DFT results

According to HSE06, Rh2 Sn2 Sr1 [Cmme] has a DOS near EF (about ±0.4 eV) of 0.445 states/eV per atom.

According to PBEsol, CoAsS [Pmn21] has a DOS near EF (about ±0.4 eV) of 0.164 states/eV per atom.